We ran DFT-r2SCAN on the (11-20) surface of BaNiGa2 (R-3m) (8.3 Å film) and found that its surface energy is 0.84 J/m². When Ga4InLa2Pd3 (C222) is calculated with DFT-HSE06, the density of states within about 0.4 eV of the Fermi level is 0.462 states/eV per atom. When an ultrathin sheet of Re2SSeTe2 is calculated with DFT-PBEsol (remark: doubtful: the cell isn't fully relaxed), the electron affinity is 3.94 eV. When AlAsIn2Sb2 (P1) is calculated with HSE12, the theoretical band gap is 0.98 eV. When Ca4GeP (P4/mmm) is calculated with DFT-r2SCAN, the lattice constant a is 4.947 Å and the lattice constant c is 6.970 Å. When CuGe2P3 (100) (Imm2) (7.6 Å film) is calculated with MS1, the ionization energy is 5.12 eV. We ran PET-OMat-S (machine-learned potential) on a neutral Hf vacancy (next to 10 Hf and 3 Te) in Hf3Te (P1) (32-atom cell, Hf-rich) and found that its formation energy is 1.93 eV. When an I dopant on a Te site (site 2 of 3) in Sb4Te3 (C2/m) (1 in 18) is calculated with r²SCAN+D3(BJ), the lattice constant a is 7.492 Å, the lattice constant b is 4.346 Å, the lattice constant c is 27.85 Å, the mean distance from the doped site to its 3 nearest neighbours is 3.242 Å and the change in volume per atom is 0.579 %. When SnZr2 (001) (Pnma) (4.6 Å film) is calculated with DFT-PBEsol, the work function is 4.28 eV. We ran revTPSS on Cu3NiSe3Te (R3m) and found that its density of states within about 0.4 eV of the Fermi level is 0.771 states/eV per atom. When Co2PdTi2 (101) (P4/mbm) (9.3 Å film) is calculated with HSE12s, the work function is 3.78 eV. We ran DFT-r2SCAN on FeRuSc10 (P-1) and found that its volume is 21.9 Å³ per atom. When Pt substituting for Ir in BaIrSnGe (P4/nmm) (1 in 8) is calculated with r²SCAN+D3(BJ), the density of states within about 0.4 eV of the Fermi level is 0.436 states/eV per atom. We ran PET-OMat-S (machine-learned potential) on neutral antisite Sn on the Pb sublattice (site 2 of 2) in CdPb2S4Sn (Pmm2) (32-atom cell, from the pure elements) and found that its formation energy is 0.29 eV. We ran PET-MAD-S 1.6+D3(BJ) (machine-learned potential) on Li2S2SiTe2Zn (C2) and found that its volume is 22.8 Å³ per atom. When a neutral As vacancy in Ti6AuAs2 (P31m) (27-atom cell, from the pure elements) is calculated with PET-OMat-S (machine-learned potential), the formation energy is 3.81 eV. When a Ga dopant on a Pb site in K2O3Pb2 (I213) (1 in 8) is calculated with DFT-r2SCAN, the substitution energy is -0.08 eV. When a neutral Ni vacancy (4-fold site) in Ca2Ni3GaGe4 (P-4m2) (30-atom cell, from the pure elements) is calculated with DFT-HSE06 (remark: doubtful: it includes the strain energy of another functional's geometry), the formation energy is 0.85 eV. We ran DFT-PBEsol on a (10-10) slab of In2Rh2Sn (about 8 Å thick (on the ordered crystal's own axes), with Al for the outermost In) and found that its mean distance to the nearest neighbour is 2.507 Å, its height between the outermost atoms is 5.961 Å and its distance from a replaced site to the nearest atom of the rest of the film is 2.421 Å. When a Sn dopant on a Ge site (site 1 of 2) in GeS2 (Fdd2) (1 in 12) is calculated with ωB97X, the theoretical widest gap near the Fermi level is 8.594 eV and the theoretical gap between filled and empty levels is 8.594 eV. When undoped GeS2 (amorphous) is measured, the optical gap is 3.2 eV (298 K, approximate). We ran DFT-PBEsol on a Co dopant on a Fe site (site 3 of 3) in Al2Fe3W2 (R3m) (1 in 12) (remark: doubtful: the moment doesn't fit the electron count, so bands are partly filled on this k-mesh) and found that its theoretical gap between filled and empty levels is 0.000 eV. When an ultrathin sheet of Nb2PdTe6 (C2/m) (2 layers) is calculated with r²SCAN+D3(BJ), the cleavage energy is 0.46 J/m². We ran DFT-HSE06 on a neutral S-on-Br antisite in a sheet of ZrSHBr (48-atom cell) and found that its net spin moment of the cell is 1 μB and its largest spin moment on one atom is 0.057 μB. We ran r²SCAN+D3(BJ) on a neutral C vacancy in C2BiO3 (C2/m) (36-atom cell) and found that its largest shift of a host atom is 0.969 Å. When IrMnTiZn (110) (F-43m) (6.3 Å film) is calculated with mBEEF (remark: doubtful), the theoretical band gap is 0.00 eV. When BaCaMgMoO6 (F-43m) is calculated with DFT-HSE06, the volume is 12.5 Å³ per atom. When V3Rh (Pm-3n) is calculated with BLYP, the density of states within about 0.4 eV of the Fermi level is 1.014 states/eV per atom. We ran MACE-MPA-0+D3(BJ) (machine-learned potential) on Cl2Hf (Cm) (remark: doubtful: it relaxed to a cell whose proportions differ from the given one's by over 8%) and found that its volume is 22.4 Å³ per atom. We ran r²SCAN+D3(BJ)-ATM on IrRh4 (110) (I4/m) (4.2 Å film) and found that its surface energy is 3.11 J/m². When HfN8Ti15Zn8 (P3m1) is calculated with DFT-HSE06, the density of states within about 0.4 eV of the Fermi level is 0.347 states/eV per atom. We ran DFT-r2SCAN on Al11HgNbTaTi2 (P4/mmm) and found that its lattice constant a is 3.881 Å and its lattice constant c is 17.24 Å. When a neutral Pb vacancy (site 2 of 3) in Pb5SnTe6 (P2/m) (24-atom cell, from the pure elements) is calculated with SCAN (remark: doubtful: it includes the strain energy of another functional's geometry), the formation energy is 1.86 eV.